DFT results

1. IGZO (P2/m), antisite Zn on the Ga sublattice next to a Si-for-Ga substitution, Ga and Zn ordered in rows, charge +1, spin 1/2, about C1 symmetry, nucleus: Si with 4 O at 1.64 to 1.68 Å, part of the defect, 5.18 Å from the atom with the most spin: hybrid DFT (HSE06) atomic spin population (Voronoi partitioning) 0.000 electrons
2. 2H-molybdenum disulphide (P6_3/mmc), C interstitial: r2SCAN+rVV10 with HSE06 band edges (remark: a lower state may be missing) most positive thermodynamically stable charge state 0.00 e, lowest stable net charge -2 e
3. amorphous indium gallium zinc oxide with an atomic ratio of In:Ga:Zn = 1:1:4, O atom (bonded to 1 In, 1 Ga and 2 Zn; 3.42 Å from the defect) at interstitial H (charge +1; as a hydroxyl; nearest metals Zn at 2.3 Å, Ga at 2.4 Å, Ga at 2.7 Å, Zn at 2.8 Å and Zn at 3.2 Å): DFT (r2SCAN) (remark: not checked against measurements; a learned potential made the glass; includes a lasting rearrangement of the glass; without the cell's charged background, about 0.2 eV higher per unit of positive charge; with the core hole its sign may differ) initial-state O 1s core-level binding energy shift relative to the O average in the defect-free film -0.07 eV, O 1s binding energy shift in the initial-state approximation, relative to the same atom without the defect -0.17 eV
4. monoclinic zirconium dioxide (P2_1/c), O vacancy next to a Cl-for-O substitution, charge +3, on the O site with 3 Zr at 2.05 to 2.16 Å: DFT (r2SCAN) O QTAIM charge (single atom, 3.0 Å from the defect centre, higher-valued of 2 site types there) -1.29 e, Bader partial charge q on one oxygen atom lying 3.2 Å from the defect center -1.29 e, ⟨q_Bader⟩ over 2 O atoms at 3.6 Å from the defect centre -1.33 e, Bader partial charge q on one oxygen atom lying 3.7 Å from the defect center -1.31 e, Bader partial charge q on one zirconium atom lying 3.7 Å from the defect center 2.64 e, Bader partial charge q on one oxygen atom lying 3.8 Å from the defect center -1.31 e
5. WOF4* + AlH3* → AlH3F* + WOF3* on W(110): rev-vdW-DF2 (remark: this method puts whole depositions too far uphill) reaction energy with each species adsorbed separately -1.72 eV
6. zinc-blende boron phosphide, Co-for-B substitution, with the pure elements as reservoirs: rev-vdW-DF2 with HSE06 band edges (remark: not checked against measurements) formation energy with the Fermi level at midgap 2.65 eV, defect charge state q (E_F at midgap) 0.00 e
7. a shorted capacitor of polar (Pca21) Hf0.5Zr0.5O2 (001) between W(110) electrodes, 8 cation planes thick, ordered alloy, bcc W strained to fit the film, abrupt single-domain model, polarization counted from cubic fluorite, with 1/2 H added for each outermost cation at its top interface, polarized toward the top interface: PBEsol on r2SCAN+rVV10 geometries (remark: not checked against measurements) E_z in the film (+z along the out-of-plane polarization) 0.8 MV/cm
8. the reaction CH3CH(CH3)NC(CH3)NC(CH)CH3* → CH3CH(CH3)NCCH3* + CH3C(CH)N* on Al/Ni-terminated NiAl(110): harmonic transition-state theory on RPBE//rev-vdW-DF2 log10 of the forward rate constant in s⁻¹ at 200 °C 0.4, log10 of the forward rate constant in s⁻¹ at 300 °C 2.6, log10 of the forward rate constant in s⁻¹ at 400 °C 4.2, log10 k_b (s⁻¹ per site, unit coverages) at 300 °C 2.3
9. Si-terminated NbSi2(10-12) slab with C substituted at one Si site 4.1 Å below the surface: BEEF-vdW on rescaled rev-vdW-DF2 geometries (remark: the same calculation in rev-vdW-DF2 missed its lab check on pure metals) ΔE_sub for C replacing Si, with μ(C) = E(CH4, gas) − 2 E(H2, gas) and μ(Si) = E(solid Si) per atom 4.37 eV
10. reaction Ru(Cp)* → Ru(cyclo[CCHCHCHCH])* + H* on Ru(10-11): harmonic transition-state theory on rev-vdW-DF2 (remark: this method missed its lab check on barriers) log10 of the forward rate constant in s⁻¹ at 200 °C 4.1, log10 of the forward rate constant in s⁻¹ at 300 °C 5.6, log10 of the forward rate constant in s⁻¹ at 400 °C 6.6, log10 k_b (s⁻¹ per site, unit coverages) at 300 °C 3.7
11. amorphous HfO2 surface bearing 6.7 OH groups per nm², reaction O-[C5H13O2Si]* + HfCp(NMe2)3 → O-Hf(C5H5)(NMe2)2* + [C5H13O2Si]NMe2* (HfCp(NMe2)3 = (cyclopentadienyl)tris(dimethylamido)hafnium) at a full inhibitor layer of trimethoxy(propyl)silane (bound by Si(nPr)(OMe)3 + H* → SiC5H13O2* + CH4O; 2.5 per nm²), less one molecule per cell,, 1.19 nm² cell: rev-vdW-DF2//r2SCAN+rVV10 (remark: not checked against measurements; one patch of a glass that a learned potential made; other bonds change too) E(adsorbed products) − E(separated reactants) 0.13 eV
12. gas-phase dissociative ionization e⁻ + InH3(py) → InH2(py)⁺ + H + 2 e⁻, py: pyridine: B2GP-PLYP-D3(BJ)//ωB97X-D3(BJ) (remark: not checked against measurements) 0 K thermochemical threshold energy 8.19 eV
13. beta-silicon nitride, N vacancy, on the N site with 3 Si neighbours at a mean 1.73 Å, net spin 0 μB at charge +1 and 1 μB at charge 0: HISS (remark: this method missed its lab check) E(+/0) - E_VBM 3.37 eV, E_CBM - E(+/0) 3.25 eV
14. α-In2Se3-type Ga2Se3 monolayer, at -2% biaxial strain, uniform polarization reversal at fixed lattice: r2SCAN+rVV10 (remark: not checked against measurements) switching barrier 70.53 meV per 5-atom cell
15. an adlayer of Cp on Mo(321), 1.11 nm² cell: rev-vdW-DF2 work function at a coverage of 3.6 per nm² 3.34 eV, layer-averaged Bader charge of the adsorbates at a surface density of 3.6 nm⁻² -0.87 e
16. dimolybdenum nitride (I4_1/amd), Ru interstitial: DFT (r2SCAN) Ru Bader charge -0.62 e, atomic magnetic moment of ruthenium 0.0 μB, relaxation volume 19.3 Å3, shortest Ru-Mo interatomic distance 2.32 Å, shortest Ru-N interatomic distance 2.43 Å
17. single Rh atom on unsupported pristine monolayer hexagonal BN at 4% equibiaxial tensile strain: HSE06+rVV10 on r2SCAN+rVV10 geometries (remark: the same calculation in r2SCAN+rVV10 missed its lab check) E_ads at the most favorable site, referenced to the isolated atom, positive for binding 1.24 eV, penetration transition-state energy vs. free atom 3.95 eV
18. rhodium silicide (Pnma), Pt-for-Si substitution: r2SCAN + defect scattering theory (remark: not checked against measurements; only the initial slope, as a whole at.% may add far less) orientationally averaged specific residual resistivity (dilute limit) 281 μΩ cm per at.%, specific residual resistivity along the a axis (dilute limit) 622 μΩ cm per at.%, b-axis residual resistivity per atomic percent in the dilute limit 51.4 μΩ cm per at.%, specific residual resistivity along the c axis (dilute limit) 169 μΩ cm per at.%
19. bare NiSi(010), in the setting Pnma, whose b is the shortest axis, surface Si atom (bonded to 4 Ni and Si, and to N of the adsorbate; 0.1 Å above the adsorbate-free surface's top heavy atom) beside adsorbed atomic N, coverage 0.89 per nm²: RPBE ΔSCF on r2SCAN+rVV10 geometries (remark: its lab check passed, but had no case like this; the thin slab distorts; the surface is metastable, as it has a lower form) Si 2p3/2 BE (vs. E_F, one-point calibration to experiment) 99.70 eV, XPS chemical shift of Si 2p3/2 from the substrate component 0.03 eV
20. Si-O cleavage by aqueous HF/HCl in a SiF3-OSiH3 cluster representing SiO2, 3 further explicit waters, etchant at 1 mol/L, its parts already together, an alternative to the lowest path found, associative path: DLPNO-CCSD(T)/CBS//B3LYP-D4 plus ωB97M-V/SMD solvation (remark: this method missed its lab check) effective activation Gibbs energy at 25 °C (maximum rise above the lowest preceding minimum, reactants included) 46.7 kJ mol⁻¹
21. Ni2Ga3 (P-3m1), r2SCAN structure: PBEsol + Boltzmann transport with a constant mean free path (remark: the same calculation in r2SCAN missed its lab check) ordinary R_H at 295 K (H ∥ a, low-field limit, negative if electron-like) 1.53 ×10⁻¹⁰ m³/C, ordinary part of the weak-field Hall coefficient at 295 K for H//c (R_H < 0 if electron-like) 2.87 ×10⁻¹⁰ m³/C, orientation-averaged normal Hall coefficient at 295 K (low field, negative for n-type conduction) 1.98 ×10⁻¹⁰ m³/C
22. polar o-HfO2 co-doped on the cation sublattice with Lu (12.5%) and Ta (12.5%), stress-free, one quasi-random Hf24Lu4Ta4O64 cell: r2SCAN+rVV10 Bader charge of Lu (average) 2.22 e, Bader charge of Hf (average) 2.73 e, Bader charge of Ta (average) 3.04 e, Bader charge of O (average) -1.35 e
23. gas-phase ion-pair formation e⁻ + Si(vinyl)Cl3 → Si(vinyl)Cl2⁺ + Cl⁻ + e⁻: PBE0-D3(BJ)//ωB97X-D3(BJ) (remark: not checked against measurements) 0 K thermochemical threshold energy 8.27 eV
24. gas-phase reaction BCl2(NEt2) → BCl2 + NEt2: r2SCAN-D4//PBE0-D3(BJ) (remark: not checked against measurements) bond dissociation enthalpy at 298 K 480.7 kJ mol⁻¹